CCSD(T) with measured sublimation enthalpies and rev-vdW-DF2's formation energy of the solid run on the reaction 31 Ni(Me-amd)2(g) + 12 SiHCl3(g) → Ni31Si12(s) + 62 CH3NC(CH3)NCH2(g) + 19 H2(g) + 36 HCl(g), Me-amd: N,N'-dimethylacetamidinate finished: reaction enthalpy at 298 K = 61.81 eV
DFT (r2SCAN) run on a-InGaO (In:Ga = 3:1), O atom (bonded to 3 In and 1 Ga; 3.91 Å from the defect) at an O vacancy holding two H (charge 0; as two H on metals; the missing O was bonded to 2 In and 2 Ga; nearest metals Ga at 1.8 Å, In at 2.3 Å, Ga at 2.5 Å, In at 2.6 Å and Ga at 3.5 Å) (remark: such values missed their lab check; a learned potential made the glass) finished: quadrupole coupling C_Q of ¹⁷O = 4.07 MHz, field-gradient asymmetry η = 0.39
DFT (r2SCAN) run on missing O atom near the interface of amorphous HfO2 with amorphous In2O3, 5.4 Å deep in the a-HfO2 layer measured from interface 1, bonded to 2 Hf (remark: one site in one model; shallow levels aren't counted; a nearby site is lower; a lower state of another sort isn't counted; a lower structure may be missing) finished: stable charge across the gap of amorphous In2O3 = 2 e
DFT (r2SCAN) run on amorphous oxide with a metal composition of In:Ga:Zn = 1:2:1, Ga atom (with a share of the trapped electrons; neighbours O at 1.89, 1.93 and 1.98 Å; nearest metal In at 2.60 Å; 2.78 Å from the defect) at interstitial H (charge -1; as a hydroxyl; nearest metals Zn at 2.3 Å, Zn at 2.4 Å, Zn at 2.6 Å, Ga at 2.8 Å and Ga at 3.5 Å) (remark: such values missed their lab check; a learned potential made the glass; metals trap two of the electrons, and in HSE06 such forms are almost never as stable as charge +1; includes a lasting rearrangement of the glass) finished: quadrupole coupling C_Q of ⁷¹Ga = 21.4 MHz, field-gradient asymmetry η = 0.68
LAK on r²SCAN geometries run on a-GaZnO (Ga:Zn = 5:1), O atom (bonded to 3 Ga; 2.71 Å from the defect) at an O vacancy with one H 2.1 Å away (charge -1; as H on metal; the missing O was bonded to 3 Ga; the metals nearest to the vacant site are Ga at 1.5 Å, Ga at 1.6 Å, Ga at 2.1 Å, Ga at 3.2 Å and Zn at 3.3 Å) (remark: such values missed their lab check; a learned potential made the glass; metals trap two of the electrons) finished: quadrupole coupling C_Q of ¹⁷O = 4.74 MHz
PBE0-D3(BJ)/SMD//B3LYP-D4 run on Ge–O bond cleavage in Ge(OH)3-OSiH3 (a cluster model of SiGe oxide) by HF in aqueous solution, 6 additional explicit water molecules, 1 M etchant, associative mechanism (remark: this method missed its lab check) finished: Gibbs energy of the product complex relative to the separated reactants (25 °C) = 21.2 kJ/mol
r²SCAN+rVV10 run on LaAlO3 glass, reaction La-O + CH3OH → La-OCH3 + H-O of one molecule with one La-O bond, at one 2.37 Å bond picked for a low product, with the attacked La bonded to 6 O, and the leaving O to 4 La at angles of 96°, 115° and 138° to the bond, in the product (remark: a learned potential made the glass; other bonds change too; the molecule splits at another bond first; the attacked bond doesn't fully break) finished: Bader charge of the attacked La = 2.13 e, Bader charge of the leaving O = -1.36 e, Bader charge of the molecule's O = -1.35 e, Bader charge of the transferred H = 0.59 e
collision-limit rate theory on CCSD(T)//ωB97X-D3(BJ) run on protonolysis reaction Ru(OH)Cl(CO)3(g) + H2O(g) → Ru(OH)2(CO)3(g) + HCl(g) (remark: the same calculation in ωB97M-V missed its lab check on rates; no saddle was found, and the real rate may be far lower) finished: log10 of an upper bound on the rate constant in cm³ molecule⁻¹ s⁻¹ (100 °C, high-pressure limit) = -21.8, log10 of an upper bound on the rate constant in cm³ molecule⁻¹ s⁻¹ (200 °C, high-pressure limit) = -19.1, log10 of an upper bound on the rate constant in cm³ molecule⁻¹ s⁻¹ (300 °C, high-pressure limit) = -17.3, log10 of an upper bound on the rate constant in cm³ molecule⁻¹ s⁻¹ (400 °C, high-pressure limit) = -16.1
HSE06-D3(BJ)//r²SCAN+rVV10 run on bulk LaCl3 crystal (P63/m), etch reaction LaCl3(s) + HBr(g) → LaCl2Br(g) + HCl(g) (remark: only r2SCAN+rVV10 has a lab check's verdict) finished: overall reaction energy per atom removed = 3.58 eV
LAK on r²SCAN geometries run on amorphous In-Zn oxide (In:Zn = 2:1), H atom (neighbours Zn at 1.73 Å (which has 3 O), In at 2.11 Å (6 O), In at 2.24 Å (4 O); nearest O at 2.51 and 2.61 Å) at interstitial H (charge -1; as H on metal; nearest metals Zn at 1.7 Å, In at 2.1 Å, In at 2.2 Å, In at 3.0 Å and In at 3.0 Å) (remark: such values missed their lab check, which had only other elements; a learned potential made the glass; usually not the lowest form at this charge) finished: quadrupole coupling C_Q of ²H = 0.028 MHz, field-gradient asymmetry η = 0.81
ωB97M-V//r²SCAN+rVV10 run on SiMe3(OMe) adsorbed on Si(111), with one H on each top Si atom, coverage 0.87 × 10¹⁴ cm⁻², molecular state (remark: not checked against measurements) finished: adsorption energy (negative if bound) = -0.39 eV
r²SCAN ΔSCF run on β-gallium sesquioxide (C2/m), complex of titanium substituting for gallium and indium substituting for gallium, charge +1, on the Ga site with 6 O at 1.94 to 2.07 Å, atom: Ti with 6 O at 1.87 to 2.09 Å, part of the defect (remark: such values missed their lab check, which had only other elements) finished: core-level Ti 2p binding-energy shift (relative to Ti on Ga's site at charge +1) = -0.03 eV, initial-state part of the Ti 2p shift (relative to Ti on Ga's site at charge +1) = -0.04 eV, final-state (screening) part of the Ti 2p shift (relative to Ti on Ga's site at charge +1) = 0.01 eV
PBEsol on HSE06 geometries run on α-Al2O3 (R-3c), Ca on Al's site next to N on O's site, charge -1, spin 1/2, about C1 symmetry, nucleus: Al with 5 O at 1.87 to 1.99 Å and 1 N at 1.90 Å, 1.9 Å from the atom with the most spin (remark: the isotropic part lacks core polarization) finished: isotropic ²⁷Al hyperfine coupling a = -27.0 MHz, axial ²⁷Al hyperfine coupling b (A∥ = a + 2b) = 1.08 MHz
hybrid DFT (HSE06) run on ZnInGaO4 (IGZO) (R3m), arsenic substituting for oxygen, uncharged defect, 1 unpaired electron, oxygen position with 1 Ga and 3 Zn in the first shell, ordered lattice finished: distance from As to Zn (the 2 nearest Zn) = 2.30 Å, stretching force constant between As and Zn (the 2 nearest Zn) = 7.7 eV/Å², distance from As to Ga (the nearest Ga) = 2.32 Å, stretching force constant between As and Ga (the nearest Ga) = 10.6 eV/Å², distance from As to Zn (the 3rd nearest Zn) = 2.39 Å, stretching force constant between As and Zn (the 3rd nearest Zn) = 4.7 eV/Å²
RPBE on rescaled r²SCAN geometries run on Cu (copper) (Fm-3m), Co_Cu + B_i defect complex, 108-site cell, d_pair = 4.04 Å, 1 host neighbor in common, CN(B–Cu) = 6 (remark: not checked against measurements; the lone B has another site of nearly the same energy) finished: binding energy (positive if they attract) = 0.028 eV
RPBE//r²SCAN+rVV10 run on bare Pd(111) following fluorine adsorption, 11.4 × 10¹⁴ cm⁻² F added, 0.79 nm² surface cell (remark: a rebuilt layer, which a real surface needn't reach; its electronic state is in doubt; r2SCAN+rVV10 missed its lab check on level shifts; r2SCAN+rVV10's magnetism here may be an artefact) finished: work function = 6.38 eV, change in work function from the unmodified surface = 1.36 eV